Formula & Symmetry & System & Theory & Remark & Result \\
\hline
TaV5 & Cmmm & - & MS1 & - & density of states within about 0.2 eV of the Fermi level 1.653 states/eV per atom \\
In5P2As2Sb & Cm & +1.6% uniaxial strain along [100] & PBEsol & without LO-TO splitting & highest zone-center phonon frequency 306 cm-1 \\
PbCd2ZnSe4 & Pm & -2.4% biaxial strain in the (001) plane & DD-RSH-CAM & - & calculated smallest direct gap 2.250 eV \\
CoPdO2 delafossite & - & - & HISS+SOC & - & density of states within about 0.2 eV of the Fermi level 0.066 states/eV per atom \\